Ti2MoRh intermetallic (space group P4/mmm, No. 123), P4/mmm chemical order, 67% hetero-pairs | r²SCAN | density 8.104 g/cm³ | mean distance to the nearest neighbour 2.696 Å
W5Co (space group Cmmm), -1.5% uniaxial strain along [100] | HSE | density of states within about 0.2 eV of the Fermi level 0.373 states/eV per atom | spin polarisation near the Fermi level 16.75 % | largest spin moment on one atom 2.070 μB
SnSSe (space group C2/m, No. 12) | rev-vdW-DF2 | volume 24.7 Å³ per atom
La4SnAsTe2 (space group P2/m, No. 10) | MACE-MPA-0 (machine-learned potential) | volume 33.6 Å³ per atom
MgZn4S4Se (space group Imm2, No. 44) | r²SCAN | mean electron mass 0.20 electron masses
Na2AlH5 (sodium aluminum hydride) (space group P4/mmm, No. 123) | GGA-PBEsol | elastic constant C13 9.26 GPa | elastic constant C33 89.20 GPa | elastic constant C44 2.00 GPa | Poisson's ratio (Hill average) 0.345
NaCrHfTe4 (sodium chromium hafnium telluride) (space group Cm, No. 8), spin-restricted | GGA-PBEsol | energy relative to the ferromagnetic start 736.7 meV per Cr atom
iridium monoboride (space group P-6m2, No. 187) | r²SCAN | density of states within about 0.2 eV of the Fermi level 0.379 states/eV per atom | mean Fermi velocity 4.595 10⁵ m/s